First-principles data

Ti3Co8Al (P3m1)
functional: PBEsol
formation energy: -0.4 eV atom⁻¹

HfSnS2Te2 (P-3m1)
functional: HSE06+D3(BJ)
remark: doubtful: it includes the strain energy of another functional's geometry
formation energy: -0.7 eV atom⁻¹

Ta2Zn (Fmmm)
functional: PET-MAD-S 1.6 (machine-learned potential)
formation energy: -0.1 eV atom⁻¹

Cd7S5Se2 (C2/m)
functional: HSE06
remark: doubtful: it includes the strain energy of another functional's geometry
formation energy: -0.6 eV atom⁻¹

LaRuZn4 (F-43m)
functional: PET-OMAD-S (machine-learned potential)
formation energy: -0.2 eV atom⁻¹

Ti2Co7 (Fmmm)
functional: PBEsol
formation energy: -0.2 eV atom⁻¹

ZrMo2SiC4 (P3m1)
functional: TM
remark: doubtful: it includes the strain energy of another functional's geometry
formation energy: 0.1 eV atom⁻¹

Ga2Al2NAs3 (P3m1)
functional: r2SCAN
formation energy: -0.4 eV atom⁻¹

ZrNbZn6 (Cmmm), Cmmm order
functional: HSE06
remark: doubtful: it includes the strain energy of another functional's geometry
formation energy: -0.2 eV atom⁻¹

RbLiGeF6 (P312)
functional: PBEsol+D3
formation energy: -3.0 eV atom⁻¹

Ru6PtNi2 (P-3m1)
functional: PET-OMat-S (machine-learned potential)
formation energy: 0.1 eV atom⁻¹

Mg2Ge2Sb3P (C2)
functional: r2SCAN
formation energy: -0.2 eV atom⁻¹

MgAu5P (P4/mmm)
functional: r2SCAN
formation energy: -0.1 eV atom⁻¹

LaAlH6 (R-3m)
functional: PET-OMat-S (machine-learned potential)
formation energy: -0.3 eV atom⁻¹

V3W3RhGa (R3)
functional: r2SCAN
formation energy: -0.1 eV atom⁻¹

V2Re2S3Te5 (P3m1)
functional: PET-OMat-S (machine-learned potential)
remark: doubtful: it includes the strain energy of another functional's geometry
formation energy: -0.2 eV atom⁻¹

LaHBrI (P-3m1)
functional: rev-vdW-DF2
formation energy: -1.7 eV atom⁻¹

V2Ta3Si4 (P21/c)
functional: PET-OMat-S (machine-learned potential)
formation energy: -0.5 eV atom⁻¹

La4WAs2Te (P2/m)
functional: PET-MAD-S 1.6 (machine-learned potential)
formation energy: -0.9 eV atom⁻¹

BaPtBiO6 (P-31c)
functional: SevenNet-l3i5 (machine-learned potential)
formation energy: -1.2 eV atom⁻¹

TiTaCo6 (Fm-3m)
functional: r2SCAN
formation energy: -0.1 eV atom⁻¹

Rb2Li4Ac2BiSb3 (Cm)
functional: PET-MAD-S 1.6 (machine-learned potential)
formation energy: -0.9 eV atom⁻¹

Pb3P2O8 (C2/m)
functional: r2SCAN+rVV10
formation energy: -2.2 eV atom⁻¹
expt.: Pb3P2O8 (C2/c): formation enthalpy -620.3 kcal/mol (single crystal, 298 K)

Ta4Pd (I4/m)
functional: HSE06
formation energy: -0.1 eV atom⁻¹

Pd2AuSn (Pmmm)
functional: PBEsol
formation energy: -0.4 eV atom⁻¹

TiW (P4_2/mmc)
functional: LDA
remark: doubtful: it includes the strain energy of another functional's geometry
formation energy: 0.0 eV atom⁻¹

HfMoSnS6 (Cm)
functional: r2SCAN+D3(BJ)
formation energy: -1.0 eV atom⁻¹

Rh3Co4Ag (Cm)
functional: r2SCAN
remark: doubtful
formation energy: 0.1 eV atom⁻¹

Sr2CuO2I (R-3m)
functional: SevenNet-l3i5 (machine-learned potential)
formation energy: -2.0 eV atom⁻¹

BaSrTl4Te4 (P2/m)
functional: HSE06
remark: doubtful: it includes the strain energy of another functional's geometry
formation energy: -1.0 eV atom⁻¹

Al4AsP3S8Se8 (C2)
functional: r2SCAN
formation energy: -0.6 eV atom⁻¹

Zr8Co2N (C2/m)
functional: MS1
remark: doubtful: it includes the strain energy of another functional's geometry
formation energy: -0.5 eV atom⁻¹